Calculated properties

With harmonic transition-state theory on rev-vdW-DF2, we obtain for the dehydrogenation of Hacac* to acac* and H* over Ru(10-11) (Hacac: acetylacetone (enol), acac: acetylacetonate) (remark: this method missed its lab check on barriers) a log10 of the forward rate coefficient in s⁻¹ at 200 °C of 8.6, a log10 of the forward rate coefficient in s⁻¹ at 300 °C of 9.4, a log10 of the forward rate coefficient in s⁻¹ at 400 °C of 10.0, a log10 kb (s⁻¹ per site, unit coverages) at 300 °C of 0.9 and a log10 γ at 300 °C, γ = reaction probability per gas-surface collision of 0.0. Calculations on a Sn(Ni) center in beta-nickel monoaluminide with DFT-r2SCAN (remark: not checked against measurements) yield a relaxation volume of 14.9 Å3, a biaxial strain coefficient of the formation energy, (001) plane, tensile strain positive of -118 meV/% and a strain derivative of the defect formation energy under uniaxial tension along [100] of -36 meV/%. With r2SCAN + Boltzmann transport with a constant mean free path, we obtain for Ni3Sn4 (space group C2/m) (r²SCAN geometry, b < c < a setting) (remark: this method missed its lab check; so anisotropic that a polycrystal's value can lie far from the mean) a directionally averaged low-field Hall coefficient R0 at T = 295 K of 3.40 ×10⁻¹⁰ m³/C. With r2SCAN-D4//ωB97X-D3(BJ), we obtain for the gas-phase dissociative electron attachment e⁻ + TiCpMe2 → TiCpMe + CH3⁻ (remark: not checked against measurements) a thermochemical onset at 0 K of 2.56 eV.